With HSE12, we obtain for tantalum incorporated on the molybdenum sublattice (Ta_Mo) (site 3 of 3) in Mo₃WSe₄Te₄ (Pmm2, no. 25) (1/6 substitution) (remark: doubtful: the k-points may have missed a band edge, or a crossing of bands) a computed highest occupied to lowest unoccupied eigenvalue gap of 0.516 eV. Calculations on a neutral Au vacancy (2-fold site) in ScAuOSe (P21) (32-atom cell) with HSE06 yield a computed highest occupied to lowest unoccupied eigenvalue gap of 0.000 eV and a maximum site-projected spin moment of 0.143 μ_B. With LDA, we obtain for Zn₃Hg₂Te₅ (Cm, no. 8) a computed highest occupied to lowest unoccupied eigenvalue gap of 0.000 eV. With PBE0, we obtain for V₂MgO₂F₆ (C2, no. 5) a computed highest occupied to lowest unoccupied eigenvalue gap of 3.926 eV and a maximum site-projected spin moment of 0.846 μ_B.